Computed values

Compound & Space group & System & Functional & Remark & Result \\
\hline
gas-phase dissociation GaCl2(NEtMe)⁺ → GaCl2⁺ + NEtMe & - & - & ωB97M-V//ωB97X-D3(BJ) & not checked against measurements & dissociation energy at 0 K 2.98 eV \\
amorphous InGaZnO4 with a low mass density of 5.53 g cm⁻³ & - & O atom (bonded to 1 In, 1 Ga and 2 Zn; 2.68 Å from the defect) at interstitial H (charge -1; as H on metal; nearest metals Zn at 1.6 Å, In at 2.0 Å, Zn at 3.2 Å, Zn at 3.3 Å and In at 3.7 Å) & LAK on r2SCAN geometries & such values missed their lab check; a learned potential made the glass; usually not the lowest form at this charge; the sign means little, as η is near 1 & ¹⁷O quadrupole coupling constant (C_Q) 2.74 MHz \\
amorphous TiO2 with 4.1 OH per nm² & - & reaction O-H* + Ti(NMe2)4 → O-Ti(NMe2)3* + HNMe2 (Ti(NMe2)4 = tetrakis(dimethylamido)titanium) at a full inhibitor layer of butanethiol (bound by BuSH + OH* → C4H9S* + H2O; 2.7 per nm²), 1.46 nm² cell, gas at 10 Pa & transition-state theory on optB88-vdW//r2SCAN+rVV10 & not checked against measurements; a lower path may exist; a surface atom is drawn up, over an unknown barrier; from a constrained structure, not a true saddle; one patch of a glass that a learned potential made; the separated products may be too high; the top may be a constrained point on the way into the layer; with estimated vibrations & log10 of the net rate per site in s⁻¹ at 150 °C, ignoring competing reactions -0.7; log10 of the net rate per site in s⁻¹ at 250 °C, ignoring competing reactions -2.0; log10 of the net rate per site in s⁻¹ at 350 °C, ignoring competing reactions -2.8 \\
a-Si3N4 surface bearing 4.3 NH2 groups and 4.3 NH groups per nm² & - & reaction N-H* + HfCp(NMe2)3 → N-Hf(C5H5)(NMe2)2* + HNMe2 (HfCp(NMe2)3 = (cyclopentadienyl)tris(dimethylamido)hafnium) at a full inhibitor layer of benzenethiol (bound by PhSH + NH2* → C6H5S* + NH3; 3.4 per nm²), A = 1.16 nm², P = 10 Pa & transition-state theory on rev-vdW-DF2//r2SCAN+rVV10 & not checked against measurements; from a constrained structure, not a true saddle; its edge-sharing tetrahedra may be unusually reactive; one patch of a glass that a learned potential made; the final products' energy is unknown; the slab has a lower form; with estimated vibrations & log10 of the net rate per site in s⁻¹ at 150 °C, ignoring competing reactions -83.3; log10 of the net rate per site in s⁻¹ at 250 °C, ignoring competing reactions -68.2; log10 of the net rate per site in s⁻¹ at 350 °C, ignoring competing reactions -58.0 \\
amorphous Al2O3 with 7.2 OH per nm² & - & C atom (bonded to H and 2 C; one of 5 alike) of intact adsorbed benzaldehyde, coverage 0.90 per nm² & HSE06 ΔSCF on r2SCAN+rVV10 geometries & its lab check passed, but had no case like this; one small patch, and a learned potential made the glass; the surface is metastable, as it has a lower form; less sure, as electrons probably drifted into a level that the hole pulls down & C 1s binding energy (referenced to the vacuum level of the adsorbate-free surface, calibrated to one measured line) 290.77 eV \\
gallium-doped ZrO2 in the polar Pca2_1 phase, Ga on 6.25% of cation sites with compensating V_O on 1.56% of O sites & - & (001) film, 0% biaxial strain, Zr30Ga2O63 SQS cell, single domain, axis 1 = long axis, axis 3 ∥ P (fluorite reference) & DFT-r2SCAN & not checked against measurements & stress-form piezoelectric constant (e33) -1.11 C/m²; stress-form piezoelectric constant (e31) -1.54 C/m²; stress-form piezoelectric constant (e32) -1.93 C/m²; stress-form piezoelectric constant (e15) -0.25 C/m²; stress-form piezoelectric constant (e24) 0.99 C/m² \\
monoclinic HfO2(-111) hydroxylated to 2.3 bridged and 2.3 terminal OH groups/nm² & - & Hf atom (in C3H9HfO3; bonded to 3 O, and to 2 O of the surface) of the adsorbed product of the step O-H* + Hf(OMe)4 → O-Hf(OMe)3* + MeOH, adsorbed at a surface density of 0.76 × 10¹⁴ per cm² & PBEsol ΔSCF on r2SCAN+rVV10 geometries & its lab check passed, but had no case like this; its calibration, in a metal, may not carry over; the product may have lower forms; less sure for a transition metal in a compound & Hf 4f7/2 binding energy (referenced to the vacuum level of the adsorbate-free surface, calibrated to one measured line) 20.98 eV \\
reaction [Sb(OH)5(H2O)] (octahedral, singlet) → [Sb(OH)5] (trigonal bipyramidal, singlet) in water & - & reaction balanced with liquid water & ωB97M-V/SMD//B3LYP-D4 with no outer waters & not checked against measurements & standard Gibbs energy change at 25 °C 14.2 kJ mol⁻¹ \\
c-C(CH)CCCCHCH/Ru(10-15) & - & - & r2SCAN+rVV10//rev-vdW-DF2 & the same calculation in rev-vdW-DF2 missed its lab check & formation energy ΔEf with respect to gaseous CH4 and H2 8.09 eV \\
isolated neutral F–Ge atom pair & - & lowest-lying state found, classical elastic scattering, repulsive part of the interaction, vs. relative kinetic energy & scalar-relativistic ωB97M-V & not checked against measurements & transport cross section at 100 eV 2.53 Å²; transport cross section at 300 eV 1.51 Å²; transport cross section at 1000 eV 0.711 Å²; transport cross section at 3000 eV 0.322 Å² \\
interstitial O in amorphous In-Ga-Zn oxide (In:Ga:Zn = 2:1:2) & - & at a site where it rests at charge 0 as a peroxide ion, with O bonded to Zn at 1.99 Å, Zn at 2.05 Å, and O bonded to Ga at 2.10 Å, In at 2.24 Å, Zn at 2.25 Å & HSE06 (relaxed in HSE06) & a learned potential made the glass; not checked against measurements, and a related check on crystals missed; one site in one model & correlation energy U -0.59 eV \\
CCHCHCHC* + O* -> CCHCHCC* + OH* on Mo (110) & - & - & harmonic transition-state theory on optB88-vdW//rev-vdW-DF2 & the same calculation in rev-vdW-DF2 missed its lab check on barriers & log10 of the forward reaction rate per site in s⁻¹ at unit coverages and 200 °C -5.1; log10 of the forward reaction rate per site in s⁻¹ at unit coverages and 300 °C -1.9; log10 of the forward reaction rate per site in s⁻¹ at unit coverages and 400 °C 0.3; log₁₀(k_−1/s⁻¹), reverse step, per site with θ = 1 for each reacting adsorbate, T = 300 °C 4.8 \\
gas-phase ion-pair formation e⁻ + OPh → Ph⁺ + O⁻ + e⁻ & - & parent molecule: phenoxyl radical & r2SCAN-D4//ωB97X-D3(BJ) & not checked against measurements & thermochemical threshold at 0 K 12.22 eV \\
BN & F-43m & Sb on B's site, neutral & DFT-PBEsol & from a small supercell, whose images affect the defect strongly & on-site spring constant k_min of antimony in the most compliant direction 32.9 eV/Å²; Sb self-force constant in the principal direction of intermediate stiffness 49.4 eV/Å²; on-site IFC of Sb (stiffest axis) 49.4 eV/Å² \\
interstitial Cr inside the layer in free-standing monolayer 2H-MoTe2 & - & - & r2SCAN+rVV10+SOC & such values missed their lab check & transition level ε(0/-) measured from the VBM 0.93 eV; transition level ε(0/-) measured down from the CBM 0.11 eV; (0/-1) charge transition level relative to the vacuum level -4.02 eV; transition level ε(-/2-) measured from the VBM 1.74 eV; transition level ε(-/2-) measured down from the CBM -0.70 eV; (-1/-2) charge transition level relative to the vacuum level -3.20 eV \\
alpha-quartz SiO2 & P3221 & Sn on Si's site next to interstitial F, charge 0, spin 1/2, about C1 symmetry, nucleus: F with 1 Sn at 2.02 Å and 1 O at 2.06 Å, part of the defect, 2.06 Å from the atom with the most spin & r2SCAN on HSE06 geometries & HSE06, which gave the structure, may spread the hole too far; in a test radical the isotropic part was over 25% off the all-electron value & isotropic ¹⁹F hyperfine coupling constant 346 MHz; anisotropic ¹⁹F hyperfine constant b (A∥ = a + 2b) 527 MHz \\
Si–N bond cleavage by aqueous HF2⁻ in the silicon nitride cluster model Si(NH2)2F-NHSiH3 & - & no further explicit waters, etchant at 1 mol/L, associative path & ωB97M-V/SMD//B3LYP-D4 & this method missed its lab check; probably overstates the barrier, as another protonated group would leave first; with so few waters the separated reactants lie too high, so the etchant seems too reactive; ωB97M-V's Si-N barriers are far below those from measured etch rates & maximum Gibbs energy rise from the reactants or any on- or off-path minimum to a later transition state at 25 °C 49.5 kJ mol⁻¹; log₁₀(k_TST/s⁻¹) per bond (25 °C, [etchant] = 1 M) 4.1; log_10 of the second-order transition-state theory rate constant per bond in M⁻¹ s⁻¹ (25 °C, dilute limit) 6.8 \\
an isolated pair of neutral Zr and Sb atoms & - & lowest electronic state found, spin-unrestricted & scalar-relativistic PBE0 & unlike r2SCAN's & twice the total spin projection (2S_z) at 0.35 Å 1 \\
gas-phase dissociative ionization e⁻ + Mo(CO)4(CNMe) → Mo(CO)3(CNMe)⁺ + CO + 2 e⁻ & - & CNMe: methyl isocyanide & B2GP-PLYP-D3(BJ)//ωB97X-D3(BJ) & not checked against measurements & thermochemical threshold at 0 K 9.09 eV \\
thermal atomic layer deposition of RuSi from sequential pulses of RuCl4, SiCl4 and H2 on the Ru/Si-terminated (110) surface of CsCl-type RuSi & - & doses: 10 Pa for 2 s then 100 Pa for 10 s then 100 Pa for 10 s, with 5 s purges & a mean-field microkinetic model on rev-vdW-DF2 (worse than guessing on published processes) & this model missed its lab check; growth from the precursor alone may be false; unlimited, CVD-like growth from an endless supply of gas, off the film's composition & net per-cycle Ru growth at 300 °C 2.9 atoms/nm²; net per-cycle Si growth at 300 °C 0.00 atoms/nm² \\
amorphous TaN with one added Re atom & - & relaxed from the largest voids, site-averaged & DFT-r2SCAN & a learned potential made the glass & net Bader charge on Re at the saddle point of the lowest-barrier jump 0.25 e; atoms-in-molecules (AIM) volume of Re at the saddle of the easiest diffusion jump 17.5 Å^3; magnetic moment on Re at the transition state for the lowest-energy-barrier hop 0.0 μB; nearest-neighbor distance of Re at the saddle point of the lowest-barrier hop 2.07 Å \\
amorphous InGaZnO_x (In/Ga/Zn molar ratio 5/1/3) & - & In atom (bonded to 5 O; to 6 O without the defect; 2.44 Å from the defect) at an O vacancy (charge +2; the missing O was bonded to 4 In; nearest metals In at 2.2 Å, In at 2.4 Å, In at 2.4 Å, In at 2.4 Å and Zn at 3.6 Å) & HSE06 on r2SCAN geometries & such values missed their lab check, which had only other elements; a learned potential made the glass & ¹¹⁵In nuclear quadrupole coupling constant (C_Q) -175 MHz \\
amorphous Rh65N35 & - & melt-quenched, atoms at rest & PBEsol + Kubo-Greenwood & the same calculation in r2SCAN missed its lab check on glasses; some light atoms bonded to each other; partly a metal with trapped N2 molecules; not fully relaxed; a learned potential made the glass & residual resistivity ρ0 156 μΩ·cm \\
intermetallic IrAl & Pm-3m & shear displacement by [001] across the (110) plane, normal strain of +3% across the plane (positive = tensile), σ⊥ held at the resulting value and its work included & PBEsol on r2SCAN geometries & not checked against measurements & unstable stacking fault energy γ_usf with in-plane relaxation also allowed 486 mJ/m² \\